Relaxed structures from a DFT study of an O vacancy near the interface of amorphous La2O3 on amorphous HfO2

They can include metastable forms and reference structures, such as a clean host or a free molecule. Learned potentials proposed many of the starting structures, and made any amorphous part.

A periodic cell (Hf40La36O133), relaxed in HSE06:
209
Lattice="11 0 0 0 11 0 0 0 24.8596" pbc="T T T"
La 1.959 9.251 0.056
O 4.433 6.179 0.305
Hf 9.625 7.153 0.301
O 8.262 2.209 0.363
La 1.146 4.781 0.417
O 0.518 7.524 0.808
La 7.592 10.562 0.893
O 0.72 10.893 0.868
La 4.447 1.939 1.107
La 7.559 4.388 1.421
O 8.811 8.539 1.429
O 0.297 2.983 1.508
O 9.523 5.612 1.621
O 5.892 8.614 1.555
O 2.861 8.619 2.024
O 6.052 0.588 2.305
O 4.217 3.694 2.508
La 4.034 5.95 2.78
O 1.545 5.632 2.9
La 0.813 0.749 2.98
O 6.412 5.794 3.004
O 3.291 0.821 3.173
La 0.834 7.872 3.208
La 4.568 9.764 3.202
O 9.513 0.21 3.433
La 7.736 7.732 3.394
O 8.117 3.499 3.51
La 10.612 4.186 3.57
La 7.596 1.256 4.027
O 9.812 7.769 4.402
O 1.116 9.915 4.413
O 1.049 2.564 4.494
O 6.637 9.407 4.517
La 3.517 2.728 4.576
O 4.169 5.027 5.006
O 3.92 8.198 4.974
La 6.547 4.589 5.091
O 5.843 2.339 5.443
La 9.918 9.99 5.631
O 7.35 6.65 5.733
O 10.217 4.384 5.782
O 8.489 0.795 6.172
La 2.664 10.359 6.195
La 2.755 6.393 6.543
O 0.74 7.483 6.527
La 5.769 8.278 6.475
La 9.637 6.483 6.59
O 2.806 1.825 6.702
La 0.492 2.604 6.857
O 5.074 10.43 7.122
O 0.612 10.696 7.115
La 6.663 1.095 7.411
O 9.155 8.75 7.589
O 1.719 4.438 7.686
O 3.125 8.556 7.79
O 4.378 5.566 8.03
La 3.746 3.316 8.345
La 0.654 8.768 8.525
O 9.681 6.029 8.937
O 5.951 8.053 9.082
O 0.533 2.223 9.268
La 4.397 9.887 9.365
O 7.39 0.081 9.47
O 4.42 1.273 9.599
La 8.114 8.908 9.646
La 7.909 4.87 9.741
La 0.606 4.85 9.957
La 4.081 6.539 10.039
O 1.787 7.013 10.026
O 2.151 10.2 9.978
La 9.655 1.059 10.155
O 10.269 9.693 10.294
O 2.833 3.872 10.448
O 9.473 3.598 10.657
La 2.086 1.303 10.763
O 5.926 4.136 11.153
La 6.056 1.812 11.253
O 3.963 8.532 11.571
La 1.373 8.78 11.734
O 7.889 5.929 11.85
O 8.306 1.26 12.074
O 0.059 1.331 12.221
O 7.694 9.564 12.322
O 3.824 1.643 12.385
O 4.403 5.865 12.39
O 10.79 7.153 12.399
O 0.941 4.691 12.462
La 3.111 3.886 12.825
La 9.651 3.266 12.938
Hf 6.364 5.14 12.882
La 8.668 7.705 13.151
O 2.028 10.719 13.188
O 7.207 3.323 13.395
Hf 4.242 7.688 13.352
Hf 8.034 0.036 13.58
O 6.016 0.775 13.593
O 2.234 7.496 13.593
O 6.233 7.194 13.702
Hf 0.737 6.194 13.844
Hf 3.865 0.367 14.006
Hf 0.395 0.558 14.117
O 9.847 9.898 14.136
O 4.398 9.433 14.43
O 9.558 1.497 14.534
O 5.207 4.369 14.511
O 1.289 2.289 14.613
O 10.585 4.594 14.751
O 2.374 5.034 14.908
O 7.888 5.845 14.889
Hf 6.273 2.458 14.968
O 4.173 1.992 15.076
O 10.303 7.265 15.06
O 4.449 7.055 15.499
O 7.642 8.952 15.473
O 7.474 0.766 15.663
Hf 6.546 7.124 15.779
O 2.693 10.867 15.895
Hf 1.11 3.707 15.981
O 8.05 3.294 16.079
Hf 4.107 4.896 16.142
Hf 9.709 8.971 16.08
O 10.966 0.019 16.192
Hf 9.401 5.49 16.18
Hf 3.933 9.104 16.421
O 5.101 0.016 16.475
Hf 9.257 1.457 16.663
O 5.44 3.019 16.883
O 2.896 3.429 16.876
O 0.404 5.667 16.91
Hf 6.816 10.262 17.033
O 8.702 7.219 17.09
Hf 3.759 1.53 17.175
O 10.671 2.903 17.172
O 5.916 5.574 17.228
O 2.216 8.382 17.206
O 5.737 8.457 17.233
O 8.81 10.457 17.439
Hf 1.434 10.361 17.557
O 3.337 6.045 17.656
O 10.836 8.967 17.754
Hf 7.102 3.664 17.868
O 1.837 1.387 18.043
O 8.737 4.902 18.054
O 7.898 1.826 18.217
Hf 1.427 6.609 18.32
O 3.476 10.336 18.257
O 1.416 4.517 19.021
Hf 4.824 6.252 18.988
O 6.229 10.326 18.981
O 10.106 1.064 19.15
O 4.603 1.7 19.145
Hf 0.563 2.64 19.18
Hf 8.874 6.54 19.202
O 8.463 8.522 19.25
Hf 9.842 10.027 19.337
O 0.922 10.328 19.572
O 6.834 6.527 19.651
O 10.845 6.971 19.656
O 7.011 3.425 19.869
O 4.428 4.563 19.861
Hf 4.456 10.808 19.943
O 2.704 6.65 20.097
O 4.767 7.947 20.09
Hf 6.665 8.642 20.153
O 9.934 3.314 20.322
Hf 8.433 1.873 20.356
Hf 5.242 2.852 20.804
Hf 2.418 4.685 20.841
O 8.465 10.773 20.79
O 1.707 2.625 20.858
O 3.144 9.663 21.149
O 10.337 9.145 21.249
O 9.056 5.885 21.291
O 5.725 9.976 21.401
O 0.63 5.226 21.507
Hf 1.22 9.97 21.477
O 6.696 1.693 21.649
O 4.113 1.074 21.655
Hf 3.597 7.663 21.846
O 7.541 7.969 21.806
Hf 10.811 7.041 21.933
O 3.71 3.507 22.061
Hf 10.111 4.056 22.285
O 6.096 4.259 22.294
O 9.081 2.215 22.415
O 1.529 8.148 22.429
Hf 7.335 5.96 22.481
Hf 8.554 9.593 22.531
O 2.984 5.861 22.586
O 1.095 0.449 22.71
O 5.363 6.707 22.694
Hf 2.453 2.05 22.86
Hf 4.992 10.743 23.116
O 9.676 8.095 23.341
O 0.636 3.14 23.377
O 8.379 4.417 23.409
Hf 7.255 2.589 23.481
Hf 4.482 4.783 23.627
O 4.105 8.851 23.641
O 10.606 5.777 23.662
O 6.691 9.463 23.826
O 9.076 10.751 23.969
O 3.371 0.61 24.129
O 6.061 0.997 24.213
O 3.058 3.446 24.447
O 7.405 6.643 24.433
La 10.462 1.47 24.587
Hf 5.679 7.773 24.632
O 5.858 3.642 24.741

A periodic cell (Hf40La36O133), relaxed in HSE06:
209
Lattice="11 0 0 0 11 0 0 0 24.8596" pbc="T T T"
La 1.895 9.25 0.018
O 4.447 6.172 0.323
Hf 9.586 7.127 0.294
O 8.252 2.233 0.367
La 1.155 4.793 0.399
O 0.484 7.491 0.821
O 0.662 10.894 0.835
La 7.603 10.584 0.91
La 4.438 1.946 1.097
O 8.783 8.528 1.416
O 0.285 2.981 1.5
La 7.476 4.374 1.473
O 9.439 5.614 1.65
O 5.875 8.593 1.568
O 2.786 8.658 1.985
O 6.015 0.578 2.303
O 4.362 3.675 2.561
La 4.043 5.958 2.823
La 0.731 0.743 2.938
O 1.545 5.584 2.852
O 3.216 0.825 3.13
O 6.402 5.819 3.054
La 4.502 9.759 3.138
La 0.834 7.828 3.197
O 9.393 0.197 3.367
La 7.726 7.725 3.366
La 10.581 4.173 3.536
O 8.058 3.486 3.56
La 7.508 1.248 4.055
O 9.8 7.724 4.387
O 0.994 9.913 4.395
O 1.003 2.522 4.482
O 6.579 9.443 4.545
La 3.474 2.7 4.558
O 3.898 8.096 4.785
O 4.14 5.001 5.041
La 6.51 4.56 5.162
O 5.756 2.283 5.542
La 9.815 9.972 5.614
O 7.36 6.629 5.734
O 10.272 4.402 5.753
O 8.466 0.818 6.183
La 2.418 10.31 6.163
La 5.761 8.232 6.348
O 0.815 7.57 6.528
O 2.805 1.658 6.647
La 2.791 6.373 6.595
La 9.666 6.469 6.569
La 0.457 2.606 6.833
O 0.479 10.686 7.116
La 6.704 1.107 7.51
O 1.788 4.39 7.569
O 3.51 8.705 7.593
O 9.196 8.715 7.553
O 6.148 9.837 7.919
O 4.389 5.507 8.027
La 3.739 3.246 8.267
La 0.466 8.679 8.6
O 9.922 6.133 8.933
O 0.727 2.279 9.228
O 4.49 1.118 9.506
La 7.959 9.12 9.51
La 4.352 9.744 9.469
O 7.579 0.52 9.609
La 7.983 5.165 9.815
O 6.544 7.208 9.765
O 1.922 7.027 9.931
O 2.128 10.164 9.917
La 0.708 4.859 9.958
La 9.764 1.157 10.175
La 4.341 6.247 10.166
O 10.15 9.688 10.23
O 3.003 3.873 10.439
O 9.599 3.631 10.615
La 2.171 1.284 10.741
La 6.163 1.881 11.224
O 6.028 4.264 11.171
O 4.038 8.462 11.571
La 1.508 8.706 11.714
O 8.378 1.323 12.103
O 0.152 1.384 12.201
O 8.22 5.615 12.175
O 3.9 1.616 12.344
O 7.7 9.606 12.284
O 10.889 7.184 12.388
O 1.036 4.728 12.467
O 4.432 5.8 12.54
La 9.6 3.385 12.896
La 3.139 3.823 12.909
Hf 6.449 5.114 12.991
La 8.726 7.737 13.047
O 2.078 10.716 13.157
O 7.179 3.245 13.407
Hf 4.318 7.657 13.391
Hf 8.072 0.057 13.556
O 6.044 0.749 13.589
O 2.301 7.504 13.625
O 6.332 7.191 13.689
Hf 0.792 6.203 13.859
Hf 3.911 0.347 13.984
Hf 0.432 0.603 14.072
O 9.864 9.919 14.103
O 4.447 9.423 14.439
O 9.624 1.544 14.523
O 1.377 2.295 14.62
O 5.259 4.337 14.572
O 10.635 4.598 14.752
O 2.415 5.041 14.937
Hf 6.28 2.403 14.994
O 7.868 5.769 14.959
O 10.297 7.268 15.025
O 4.185 1.979 15.057
O 4.529 7.048 15.509
O 7.676 8.961 15.472
O 7.527 0.744 15.645
Hf 6.626 7.135 15.804
O 2.742 10.854 15.893
Hf 1.147 3.708 15.99
Hf 9.737 8.989 16.041
O 8.077 3.26 16.082
O 0 0.008 16.159
Hf 4.154 4.896 16.177
Hf 9.435 5.489 16.179
Hf 3.979 9.109 16.432
O 5.154 0.035 16.48
Hf 9.292 1.465 16.623
O 5.465 2.987 16.906
O 2.932 3.428 16.892
O 0.437 5.687 16.904
O 8.702 7.216 17.074
Hf 6.859 10.268 17.05
Hf 3.775 1.519 17.178
O 10.7 2.903 17.175
O 2.255 8.382 17.196
O 5.942 5.564 17.274
O 5.784 8.468 17.255
O 8.856 10.47 17.434
Hf 1.457 10.351 17.531
O 3.366 6.06 17.671
O 10.858 8.953 17.723
Hf 7.136 3.651 17.865
O 1.845 1.377 18.036
O 8.765 4.904 18.051
O 7.949 1.817 18.219
Hf 1.449 6.625 18.322
O 3.505 10.341 18.251
O 1.428 4.526 19.023
Hf 4.851 6.251 19.009
O 6.248 10.346 18.993
O 10.147 1.05 19.217
O 4.6 1.701 19.155
Hf 0.573 2.639 19.182
Hf 8.886 6.544 19.197
O 8.467 8.524 19.231
Hf 9.864 10.014 19.324
O 0.948 10.283 19.545
O 6.856 6.524 19.698
O 10.853 6.986 19.651
O 7.015 3.412 19.862
O 4.428 4.566 19.878
Hf 4.469 10.812 19.949
O 2.714 6.66 20.109
O 4.785 7.959 20.092
Hf 6.682 8.659 20.16
O 9.936 3.326 20.312
Hf 8.445 1.862 20.358
Hf 5.245 2.852 20.808
Hf 2.421 4.691 20.845
O 8.46 10.753 20.781
O 1.716 2.629 20.855
O 10.343 9.151 21.248
O 3.156 9.669 21.156
O 9.068 5.901 21.284
O 5.732 9.983 21.413
O 0.634 5.242 21.509
Hf 1.228 9.974 21.46
O 4.119 1.079 21.662
O 6.705 1.697 21.653
Hf 3.6 7.669 21.846
O 7.553 7.982 21.816
Hf 10.809 7.053 21.933
O 3.707 3.51 22.07
Hf 10.11 4.067 22.266
O 6.086 4.267 22.285
O 9.093 2.216 22.413
O 1.53 8.156 22.421
Hf 7.328 5.963 22.452
Hf 8.561 9.603 22.536
O 2.978 5.869 22.601
O 1.091 0.454 22.692
O 5.357 6.715 22.691
Hf 2.453 2.05 22.857
Hf 4.988 10.741 23.127
O 0.644 3.154 23.362
O 8.372 4.423 23.371
O 9.7 8.123 23.358
Hf 7.253 2.599 23.479
Hf 4.481 4.793 23.626
O 10.591 5.78 23.661
O 4.094 8.85 23.653
O 6.684 9.468 23.843
O 9.05 10.781 23.969
O 3.356 0.611 24.128
O 6.051 1.005 24.22
O 7.404 6.644 24.411
O 3.057 3.458 24.463
La 10.443 1.499 24.557
Hf 5.677 7.777 24.629
O 5.853 3.642 24.728

A periodic cell (Hf40La36O133, charge -1, net moment 1 μB), relaxed in HSE06:
209
Lattice="11 0 0 0 11 0 0 0 24.8596" pbc="T T T"
La 1.953 9.239 0.064
O 4.433 6.188 0.297
Hf 9.611 7.147 0.302
O 8.268 2.209 0.36
La 1.147 4.784 0.437
O 0.506 7.518 0.811
La 7.593 10.576 0.906
O 0.712 10.885 0.865
La 4.43 1.944 1.11
O 8.803 8.541 1.414
O 0.298 2.977 1.497
La 7.537 4.383 1.459
O 5.879 8.635 1.546
O 9.509 5.601 1.615
O 2.85 8.61 2.021
O 6.042 0.612 2.297
O 4.169 3.708 2.487
La 4.028 5.965 2.795
O 1.524 5.628 2.884
La 0.783 0.737 2.986
O 6.393 5.803 2.98
O 3.271 0.828 3.148
La 0.807 7.866 3.217
La 4.548 9.777 3.199
O 9.48 0.209 3.433
La 7.708 7.747 3.399
O 8.097 3.494 3.539
La 10.595 4.181 3.572
La 7.554 1.24 4.067
O 9.796 7.783 4.389
O 1.1 9.909 4.414
O 1.023 2.546 4.484
O 6.618 9.466 4.49
La 3.494 2.736 4.568
O 3.916 8.191 4.945
O 4.135 5.023 5.004
La 6.523 4.596 5.146
O 5.803 2.345 5.433
O 7.31 6.733 5.635
La 9.891 9.976 5.648
O 10.273 4.422 5.763
O 8.476 0.797 6.21
La 2.644 10.378 6.208
La 2.704 6.405 6.538
La 5.752 8.311 6.465
La 9.557 6.462 6.617
O 0.679 7.48 6.553
O 2.774 1.836 6.692
La 0.471 2.617 6.86
O 5.063 10.471 7.106
O 0.583 10.689 7.118
La 6.661 1.159 7.464
O 9.091 8.747 7.593
O 1.694 4.437 7.693
O 3.1 8.583 7.756
O 4.304 5.603 8.013
La 3.73 3.333 8.333
La 0.62 8.764 8.534
O 9.691 5.999 8.944
O 5.901 8.045 9.053
O 0.505 2.192 9.253
La 4.417 9.921 9.346
O 7.148 10.955 9.534
O 4.361 1.297 9.582
La 7.909 4.736 9.692
La 8.063 8.872 9.672
La 0.597 4.875 9.968
La 4.095 6.572 10.017
O 1.791 7.039 10.031
O 2.143 10.198 9.98
La 9.635 1.065 10.151
O 10.234 9.661 10.299
O 2.821 3.864 10.445
La 2.076 1.307 10.741
O 9.563 3.612 10.709
La 6.066 1.749 11.209
O 5.92 4.093 11.16
O 3.981 8.552 11.577
La 1.384 8.782 11.73
O 7.842 5.982 11.777
O 8.324 1.238 12.084
O 0.072 1.312 12.237
O 3.814 1.626 12.385
O 4.424 5.875 12.37
O 10.81 7.135 12.401
O 7.689 9.546 12.356
O 0.976 4.687 12.478
La 3.147 3.887 12.794
Hf 6.383 5.133 12.841
La 9.692 3.246 12.948
La 8.684 7.687 13.136
O 2.039 10.692 13.214
Hf 4.262 7.691 13.344
O 7.248 3.341 13.401
Hf 8.04 0.026 13.591
O 6.03 0.782 13.601
O 2.257 7.492 13.593
O 6.247 7.19 13.708
Hf 0.764 6.188 13.847
Hf 3.877 0.367 14.002
Hf 0.407 0.539 14.118
O 9.865 9.886 14.142
O 4.417 9.434 14.435
O 5.225 4.37 14.5
O 9.567 1.478 14.551
O 1.295 2.272 14.628
O 10.609 4.591 14.759
O 2.397 5.024 14.909
O 7.919 5.856 14.887
Hf 6.293 2.47 14.954
O 4.189 1.988 15.079
O 10.326 7.261 15.065
O 4.463 7.053 15.5
O 7.657 8.951 15.482
O 7.479 0.769 15.676
Hf 6.56 7.121 15.772
O 2.712 10.866 15.907
Hf 1.131 3.699 15.979
O 8.073 3.298 16.082
Hf 4.125 4.892 16.132
Hf 9.726 8.962 16.08
O 10.981 0.01 16.201
Hf 9.421 5.486 16.182
Hf 3.95 9.101 16.42
O 5.115 0.007 16.488
Hf 9.273 1.453 16.661
O 5.46 3.019 16.877
O 2.916 3.426 16.88
O 0.421 5.665 16.914
Hf 6.833 10.258 17.036
O 8.726 7.217 17.096
Hf 3.774 1.527 17.172
O 10.688 2.899 17.177
O 5.934 5.573 17.226
O 2.229 8.379 17.204
O 5.752 8.451 17.236
O 8.827 10.458 17.445
Hf 1.45 10.356 17.561
O 3.351 6.04 17.653
O 10.851 8.962 17.76
Hf 7.119 3.662 17.866
O 1.852 1.384 18.048
O 8.751 4.902 18.058
O 7.917 1.828 18.223
Hf 1.442 6.612 18.318
O 3.488 10.327 18.267
O 1.429 4.516 19.022
Hf 4.838 6.253 18.982
O 6.243 10.327 18.985
O 4.618 1.701 19.143
O 10.122 1.062 19.166
Hf 0.575 2.639 19.18
Hf 8.888 6.543 19.2
O 8.472 8.524 19.251
Hf 9.854 10.026 19.34
O 0.934 10.324 19.575
O 6.846 6.528 19.654
O 10.857 6.971 19.656
O 7.021 3.428 19.87
O 4.439 4.566 19.86
Hf 4.468 10.81 19.945
O 2.714 6.653 20.094
O 4.777 7.948 20.085
Hf 6.675 8.643 20.154
O 9.945 3.318 20.323
Hf 8.444 1.875 20.362
Hf 5.252 2.855 20.805
Hf 2.428 4.689 20.84
O 8.473 10.772 20.794
O 1.718 2.627 20.857
O 3.154 9.666 21.152
O 9.065 5.891 21.289
O 10.346 9.145 21.252
O 5.732 9.975 21.403
O 0.64 5.228 21.507
Hf 1.229 9.97 21.48
O 4.124 1.077 21.653
O 6.706 1.698 21.651
Hf 3.608 7.666 21.845
O 7.55 7.971 21.807
Hf 10.817 7.042 21.936
O 3.717 3.51 22.057
Hf 10.12 4.059 22.286
O 6.097 4.265 22.293
O 9.09 2.216 22.416
O 1.537 8.147 22.429
Hf 7.339 5.962 22.476
Hf 8.557 9.595 22.539
O 2.993 5.865 22.58
O 1.097 0.454 22.704
O 5.369 6.715 22.687
Hf 2.457 2.055 22.857
Hf 4.995 10.746 23.118
O 9.683 8.098 23.343
O 0.642 3.14 23.373
O 8.383 4.42 23.398
Hf 7.261 2.594 23.488
Hf 4.486 4.786 23.63
O 4.108 8.853 23.641
O 10.611 5.777 23.659
O 6.696 9.469 23.825
O 9.076 10.755 23.974
O 3.37 0.613 24.123
O 6.061 1.002 24.211
O 3.059 3.452 24.438
O 7.407 6.647 24.424
La 10.468 1.473 24.585
Hf 5.683 7.779 24.633
O 5.861 3.647 24.742

A periodic cell (Hf40La36O133, charge -2), relaxed in HSE06:
209
Lattice="11 0 0 0 11 0 0 0 24.8596" pbc="T T T"
La 1.966 9.209 0.074
O 8.271 2.27 0.346
O 4.426 6.198 0.283
Hf 9.597 7.122 0.298
La 1.157 4.779 0.441
O 0.485 7.516 0.818
O 0.789 10.902 0.828
La 7.674 10.6 0.99
La 4.395 1.937 1.107
O 8.776 8.486 1.424
O 0.325 2.978 1.488
La 7.501 4.393 1.476
O 9.498 5.567 1.596
O 5.855 8.615 1.557
O 2.82 8.564 2.045
O 5.986 0.611 2.282
O 4.08 3.711 2.461
La 3.982 5.975 2.786
O 9.258 0.32 2.869
O 1.482 5.622 2.874
La 0.681 0.72 2.957
O 6.33 5.795 2.991
O 3.202 0.815 3.138
La 0.753 7.853 3.225
La 4.517 9.778 3.194
La 7.651 7.729 3.41
O 8.066 3.543 3.57
La 10.562 4.172 3.552
La 7.496 1.28 4.013
O 9.741 7.797 4.394
O 0.96 9.922 4.408
O 0.912 2.479 4.481
La 3.414 2.725 4.549
O 6.552 9.435 4.469
O 3.838 8.219 4.948
O 4.049 5.021 4.989
La 6.436 4.601 5.19
O 5.737 2.348 5.385
O 10.381 4.518 5.728
O 7.258 6.738 5.657
La 9.849 9.896 5.739
O 8.429 0.708 6.036
La 2.581 10.39 6.205
La 2.632 6.404 6.528
La 5.684 8.321 6.473
La 9.512 6.435 6.644
O 0.614 7.533 6.556
O 2.719 1.831 6.673
La 0.399 2.662 6.886
O 5.059 10.497 7.102
O 0.538 10.664 7.159
La 6.707 1.199 7.455
O 9.055 8.755 7.62
O 1.656 4.471 7.702
O 3.065 8.617 7.744
O 4.26 5.64 7.966
La 3.691 3.323 8.318
La 0.599 8.745 8.579
O 9.697 6.002 8.957
O 5.878 8.059 9.043
O 0.631 2.242 9.307
La 4.407 9.938 9.323
O 7.062 10.961 9.542
O 4.314 1.314 9.602
La 7.925 4.647 9.655
La 8.027 8.905 9.711
La 0.603 4.874 9.978
La 4.09 6.547 10.001
O 1.797 7.053 10.042
O 2.132 10.194 10.009
La 9.677 1.127 10.116
O 10.206 9.658 10.309
O 2.895 3.998 10.445
O 9.607 3.597 10.737
La 2.102 1.293 10.784
La 6.082 1.721 11.19
O 5.962 4.072 11.179
O 3.994 8.551 11.58
La 1.415 8.774 11.749
O 7.898 5.952 11.792
O 8.353 1.219 12.078
O 0.1 1.329 12.273
O 3.84 1.644 12.411
O 4.476 5.882 12.367
O 10.846 7.126 12.416
O 7.694 9.53 12.364
O 1.003 4.678 12.498
La 3.192 3.914 12.771
Hf 6.428 5.12 12.839
La 9.712 3.242 12.962
La 8.717 7.672 13.131
O 2.066 10.694 13.222
Hf 4.301 7.69 13.337
O 7.284 3.33 13.423
Hf 8.06 0.02 13.585
O 6.053 0.774 13.611
O 2.297 7.473 13.601
O 6.285 7.192 13.713
Hf 0.796 6.176 13.862
Hf 3.902 0.37 14.011
Hf 0.427 0.537 14.126
O 9.886 9.879 14.145
O 4.439 9.431 14.439
O 5.254 4.367 14.505
O 9.584 1.469 14.566
O 1.319 2.253 14.67
O 10.637 4.584 14.774
O 2.424 5.014 14.92
O 7.946 5.849 14.895
Hf 6.317 2.464 14.962
O 4.215 1.982 15.098
O 10.349 7.258 15.073
O 4.493 7.049 15.501
O 7.678 8.949 15.492
O 7.496 0.767 15.688
Hf 6.588 7.119 15.773
O 2.731 10.858 15.914
Hf 1.159 3.693 15.995
O 8.099 3.296 16.093
Hf 4.152 4.885 16.134
Hf 9.745 8.959 16.083
O 10.996 0 16.212
Hf 9.444 5.478 16.19
Hf 3.972 9.096 16.421
O 5.132 10.997 16.495
Hf 9.29 1.448 16.668
O 5.485 3.017 16.886
O 2.945 3.425 16.896
O 0.442 5.669 16.919
Hf 6.852 10.255 17.043
O 8.743 7.212 17.099
Hf 3.791 1.521 17.178
O 10.703 2.899 17.186
O 5.957 5.571 17.234
O 2.247 8.375 17.204
O 5.773 8.446 17.243
O 8.845 10.456 17.454
Hf 1.466 10.351 17.566
O 3.37 6.041 17.651
O 10.868 8.954 17.767
Hf 7.14 3.659 17.875
O 1.864 1.381 18.05
O 8.773 4.9 18.068
O 7.933 1.824 18.231
Hf 1.46 6.619 18.319
O 3.502 10.324 18.272
O 1.441 4.514 19.02
Hf 4.855 6.253 18.981
O 6.258 10.33 18.99
O 4.631 1.698 19.144
O 10.135 1.057 19.179
Hf 0.582 2.638 19.183
Hf 8.905 6.544 19.204
O 8.482 8.524 19.249
Hf 9.868 10.022 19.349
O 0.947 10.318 19.578
O 6.861 6.524 19.666
O 10.874 6.973 19.656
O 7.034 3.428 19.877
O 4.451 4.566 19.857
Hf 4.48 10.807 19.952
O 2.728 6.655 20.091
O 4.791 7.952 20.08
Hf 6.688 8.645 20.157
O 9.953 3.315 20.324
Hf 8.452 1.868 20.373
Hf 5.259 2.853 20.805
Hf 2.437 4.69 20.837
O 8.482 10.765 20.805
O 1.728 2.627 20.855
O 3.16 9.66 21.146
O 9.078 5.899 21.282
O 10.357 9.141 21.258
O 5.74 9.971 21.407
O 0.648 5.226 21.501
Hf 1.237 9.966 21.487
O 4.134 1.076 21.649
O 6.71 1.692 21.646
Hf 3.623 7.67 21.845
O 7.561 7.973 21.806
Hf 10.825 7.041 21.942
O 3.722 3.509 22.051
Hf 10.128 4.057 22.285
O 6.096 4.265 22.291
O 9.092 2.214 22.417
O 1.547 8.145 22.437
Hf 7.34 5.963 22.458
O 2.997 5.868 22.572
Hf 8.553 9.598 22.564
O 1.1 0.461 22.69
O 5.372 6.72 22.674
Hf 2.459 2.054 22.852
Hf 5.022 10.755 23.129
O 9.681 8.091 23.346
O 0.64 3.134 23.371
O 8.387 4.433 23.368
Hf 7.258 2.607 23.491
Hf 4.486 4.792 23.629
O 4.12 8.859 23.642
O 10.622 5.773 23.653
O 6.714 9.47 23.827
O 9.098 10.751 23.994
O 3.384 0.616 24.108
O 6.075 1.018 24.211
O 3.056 3.455 24.422
O 7.404 6.636 24.414
La 10.463 1.48 24.606
Hf 5.699 7.793 24.633
O 5.851 3.656 24.744
